With r²SCAN on HSE06 geometries, we obtain for the Va(N)–Ti(Si) complex in beta-trisilicon tetranitride (charge -2, spin 1/2, on the N site with 3 Si at a mean 1.74 Å, about Cs symmetry, nucleus: Si with 4 N at 1.67 to 1.75 Å, 3.02 Å from the atom with the most spin) (remark: the isotropic part lacks core polarization) a Fermi-contact hyperfine coupling a for silicon-29 of -15.5 MHz and a b(²⁹Si) (A∥ = a + 2b) of -1.38 MHz.
With HSE06 on r²SCAN geometries, we obtain for a Ga atom (bonded to 4 O; 2.92 Å from the defect) at an O vacancy (charge +2; the missing O was bonded to 1 In, 1 Ga and 1 Zn; nearest metals Zn at 1.7 Å, In at 2.1 Å, Ga at 2.9 Å, Zn at 3.2 Å and Zn at 3.5 Å) in amorphous InGaZnO4 (cooled at 270 K/ps) (remark: such values missed their lab check; a learned potential made the glass; includes a lasting rearrangement of the glass) a ⁷¹Ga NMR quadrupolar coupling parameter C_Q of -14.3 MHz.
Calculations on the H interstitial near the interfaces of a HfO2/SiO2/Si(110) gate stack (2.3 Å into the amorphous HfO2 from interface 3, the second interface of SiO2 with HfO2, bonded to 1 O at charge +1, bonded to 3 Hf at charge -1) with TASK (remark: one site in one model; its depth differs with its charge; the same calculation in HSE06 missed its lab check) yield a U_eff (q = 0) of -3.45 eV.
With scalar-relativistic Hartree-Fock, we obtain for an isolated neutral Rb–Rh atom pair (lowest state identified, spin-unrestricted SCF) (remark: unlike r2SCAN's) a difference between the numbers of majority- and minority-spin electrons at 0.4 Å of 2, a difference between the numbers of majority- and minority-spin electrons at 0.6 Å of 2, a difference between the numbers of majority- and minority-spin electrons at 0.7 Å of 2, a difference between the numbers of majority- and minority-spin electrons at 2 Å of 2 and a difference between the numbers of majority- and minority-spin electrons at 2.2 Å of 2.
Calculations on the reaction Ru(acac)2(CO)2 → Ru(acac)2(CO)* + CO (Ru(acac)2(CO)2 = bis(acetylacetonato)dicarbonylruthenium) at a full inhibitor layer of (dimethylamino)trimethylsilane (bound by SiMe3(NMe2) + H* → SiC3H9* + C2H7N; 2.8 per nm²) on amorphous SiO2 surface with an OH density of 4.1 nm⁻² (at a gas pressure of 10 Pa, in a 1.45 nm² simulation cell) with transition-state theory on ωB97M-V//r²SCAN+rVV10 (remark: not checked against measurements; a higher saddle may lie on the way; from a constrained structure, not a true saddle; one patch of a glass that a learned potential made; the slab has a lower form; with estimated vibrations) yield an Arrhenius activation energy of the reaction from the adsorbed state at 250 °C of 2.58 eV, a log10 of the rate constant from the adsorbed state in s⁻¹ at 250 °C of -13.8, a common logarithm of the rate coefficient for the reverse process (per second) at 250 °C of 8.2 and a decadic logarithm of the reaction probability per incident molecule at 250 °C of -24.5.
Calculations on antipolar orthorhombic (Pbca) Hf0.5Zr0.5O2 with Si on 6.25% of the cation sites (clamped to the polar phase's (001) plane at +1% biaxial strain, in its own lowest orientation, one quasi-random Hf15Zr15Si2O64 cell) with DFT (PBEsol) (remark: not checked against measurements) yield a theoretical band gap E_g (counting any defect levels) of 3.60 eV.
With binary-encounter-Bethe (BEB) theory on Hartree-Fock orbitals with an ωB97M-V threshold, we obtain for gaseous In(acac) (name: (acetylacetonato)indium) (remark: not checked against measurements) a total electron impact ionisation cross-section at 10 eV of 0.509 Å², a total electron impact ionisation cross-section at 12 eV of 1.33 Å², a total electron impact ionisation cross-section at 15 eV of 2.72 Å², a total electron impact ionisation cross-section at 20 eV of 6.01 Å², a total electron impact ionisation cross-section at 30 eV of 11.2 Å² and a total electron impact ionisation cross-section at 50 eV of 16.2 Å².
With ωB97M-V//ωB97X-D3(BJ), we obtain for gaseous Co(EtCp)H (name: (ethylcyclopentadienyl)hydridocobalt) (remark: not checked against measurements) an IP_ad (cation rearranges during geometry optimization) of 7.21 eV, a vertical electron affinity EA_v of 0.84 eV, an adiabatic electron affinity E_ea of 1.06 eV and an anion VDE of 1.03 eV.
Calculations on an isolated neutral I–Ta atom pair (lowest-energy state found, μ > 0 for Ta(δ+) polarity) with scalar-relativistic r²SCAN yield a dipole moment with the atoms 0.4 Å apart of 1.41 D, a dipole moment with the atoms 0.45 Å apart of 3.20 D, a dipole moment with the atoms 0.5 Å apart of 3.16 D, a dipole moment with the atoms 0.6 Å apart of -2.00 D, a dipole moment with the atoms 0.7 Å apart of -3.11 D and a dipole moment with the atoms 0.8 Å apart of -3.41 D.
Calculations on the etch step (*Si)Si(OH)3 + H2O(g) + H2O(g) → *SiH + H2O(g) + Si(OH)4(g) (H2O breaking the last Si-Si back bond, with a second H2O as the proton's relay; once the site has reacted with 2 H2O) on (2×1) Si0.5Ge0.5(100) with one hydrogen atom chemisorbed on each atom of the surface dimers (starting coordination of the Si site: 3 O at 1.63, 1.64, 1.65 Å + 1 Si at 2.36 Å, scissile bond 2.36 Å, A_cell = 1.22 nm²) with HSE06-D3(BJ)//r²SCAN+rVV10 with a ωB97M-V cluster correction (remark: not checked against measurements; may include the relief of strain in an etched pit; one random arrangement of the alloy) yield a relative energy of the separated products (separated reactants = 0) of -1.14 eV, an energy of the adsorbed products relative to the separated reactants of -1.94 eV and a total desorption energy of the two gaseous products of 0.79 eV.
Calculations on gaseous Si(NH2)(OMe) (name: amido(methoxo)silicon) with B2GP-PLYP-D3(BJ)//ωB97X-D3(BJ) (remark: not checked against measurements) yield a vertical ionisation energy (VIE) of 8.81 eV and an ionization energy (adiabatic) of 8.23 eV.
Calculations on the wet-etch step in which aqueous H3O⁺ hydrolyzes the Si-C bond of a Si(CH2SiH3)2(OH)-CH2SiH3 cluster representing SiC or SiCO (with 3 extra water molecules treated explicitly, 1 mol L⁻¹ etchant, via a dissociative pathway) with ωB97M-V/SMD//B3LYP-D4 (remark: this method missed its lab check; probably too high, as the hydronium must stay beside the bond) yield a free energy of the pre-reaction complex with respect to the isolated reactants at 25 °C of 25.3 kJ/mol, a Gibbs free energy of the first transition state (H transfer) relative to the separated reactants at 25 °C of 156.3 kJ/mol, a free energy ΔG of the first reaction intermediate (scissile bond intact) relative to the separate reactants at 25 °C of 130.2 kJ/mol, a ΔG(separated reactants → intermediate 2) at 25 °C (bond cleavage with no replacement) of 122.5 kJ/mol, a Gibbs energy of the third intermediate relative to the separated reactants (with the bond broken and nothing in its place, 25 °C) of 113.2 kJ/mol and a Gibbs free energy of the product complex relative to the separated reactants at 25 °C of -50.8 kJ/mol.
Calculations on tetragonal zirconium trialuminide (geometry optimized at the r²SCAN level) with r²SCAN + spin-orbit coupling yield an average Fermi velocity of 7.77 ×10⁵ m/s.
Calculations on atomic O adlayer on Co(0001) (surface cell area 0.85 nm²) with RPBE//rev-vdW-DF2 (remark: not checked against measurements) yield an adsorbate formation energy averaged over the layer, 1.2 nm⁻², with the chemical potential set by O2(g) of -2.25 eV, an adsorbate formation energy averaged over the layer, 4.7 nm⁻², with the chemical potential set by O2(g) of -2.23 eV, an adsorbate formation energy averaged over the layer, 7.1 nm⁻², with the chemical potential set by O2(g) of -2.02 eV, an adsorbate formation energy averaged over the layer, 9.4 nm⁻², with the chemical potential set by O2(g) of -1.88 eV, an adsorbate formation energy averaged over the layer, 11.8 nm⁻², with the chemical potential set by O2(g) of -1.71 eV and an adsorbate formation energy averaged over the layer, 14.1 nm⁻², with the chemical potential set by O2(g) of -1.53 eV.
With RPBE//rev-vdW-DF2, we obtain for CH3C(CH)O on Mo(110) (remark: the same calculation in rev-vdW-DF2 missed its lab check) an energy of formation from CH4(g), H2O(g) and H2(g) of 2.71 eV.
With ωB97M-V//ωB97X-D3(BJ), we obtain for the gas-phase dissociation CuCp(NH3) → Cu(NH3) + Cp (remark: not checked against measurements) a bond dissociation energy at 0 K of 3.27 eV.
Calculations on SiH2Cl2/(2×1)-O/W(110) with half a monolayer of threefold-site O (non-dissociative adsorption, θ = 0.88 nm⁻²) with r²SCAN+rVV10 (remark: not checked against measurements; at best metastable, as a reacted form is lower in r2SCAN+rVV10) yield an electronic adsorption energy ΔE_ads, exothermic negative of -0.52 eV.
With r2SCAN meta-GGA, we obtain for an unsupported (10-10) film with a thickness of 3.05 nm, made of Ru (elemental ruthenium) (P6_3/mmc, #194) (26 atomic planes, both surfaces ending in Ru 0.78 Å above the adjacent plane as cut) (remark: not checked against measurements; magnetic here, unlike the bulk, perhaps spuriously) a per-atom excess energy E_exc vs. bulk (0 K) of 0.176 eV per atom and an excess energy per unit nominal surface area at 0 K of 3.18 J/m2.
Calculations on a short-circuited Pt(001)/KNbO3(001)/Pt(001) capacitor with a tetragonal P4mm film (17 cation planes thick, ending in NbO2, fcc Pt strained to fit the film, abrupt single-domain model, at the interface that the polarization points away from) with r²SCAN+rVV10 (remark: not checked against measurements) yield a vertical distance between the outermost film cations and the electrode's surface plane of 2.20 Å, an intralayer buckling of the electrode's 1st layer of 0.00 Å, a total Bader charge in the interface-side half of the electrode slab of -0.46 e/nm², a mean Bader charge q_Bader of the film's outermost O of -1.14 e and a maximum height of the film's O atoms above its outermost cation plane of 0.01 Å.
Calculations on a free-standing 0.95 nm diameter [100] nanowire of IrSi (Pnma) (28 atoms per repeat, as Ir14Si14, 300 K, current along the wire) with PBEsol on rescaled r²SCAN geometries (remark: not checked against measurements) yield a ballistic Landauer conductance at μ − E_F = -0.2 eV of 4.27 G₀, a ballistic Landauer conductance at μ − E_F = -0.1 eV of 2.56 G₀, a ballistic Landauer conductance at μ − E_F = +0.1 eV of 2.82 G₀ and a ballistic Landauer conductance at μ − E_F = +0.2 eV of 2.20 G₀.
Calculations on MoO2F2 + Zn(C2H5)2 → MoO2(C2H5)F + Zn(C2H5)F (gas-phase ligand exchange) with ωB97X-D3(BJ) yield a Mo-C bond length in the first product (bond formed by the reaction) of 2.09 Å, a Mayer bond order of the new Mo-C bond in the first product of 1.02, a Hirshfeld stockholder charge on the first product's molybdenum atom of 0.97 e, a new Zn–F bond length in the second product of 1.76 Å, a Mayer's bond order for the new zinc-fluorine bond in the second-listed product of 0.79 and a q(Zn) (Hirshfeld, second product) of 0.56 e.
With DFT (PBEsol), we obtain for Fe_5 cluster on the clean m-HfO2(-111) surface (most stable cluster geometry obtained, surface reaction not included) (remark: the same calculation in r2SCAN+rVV10 missed its lab check) an E_f/atom, referenced to the bulk metal of 1.85 eV, a per-atom atomization energy of the supported cluster, to free atoms and the bare surface of 3.80 eV and a ΔE of fission into supported clusters of size 3 and 2 of 2.76 eV.
Calculations on the gas-phase reaction Si(CH3)2(N(CH3)2)2 + Si(CH3)(OSiH3)3 → Si(CH3)3(N(CH3)2) + Si(OSiH3)3(N(CH3)2) (second reactant: a molecular model of a methyl; surface modeled: a low-k organosilicate) with ωB97M-V//ωB97X-D3(BJ) (remark: not checked against measurements) yield a 298 K reaction enthalpy of 4.8 kJ/mol, a ΔG of reaction at 100 °C and 1 bar of -2.6 kJ/mol, a ΔG of reaction at 200 °C and 1 bar of -4.4 kJ/mol, a ΔG of reaction at 300 °C and 1 bar of -6.2 kJ/mol and a ΔG of reaction at 400 °C and 1 bar of -8.0 kJ/mol.
Calculations on WF6 on fluorinated α-Al2O3(0001), bridging F density 15.3 × 10¹⁴ cm⁻² (non-dissociative adsorption, θ = 0.73 nm⁻²) with r²SCAN+rVV10 yield a surface deformation energy of 0.00 eV, a deformation energy of the adsorbate of 0.00 eV, an adsorbate-slab interaction energy, excluding deformation energies of -0.28 eV and a dispersion component of the adsorption energy from the nonlocal correlation functional of -0.21 eV.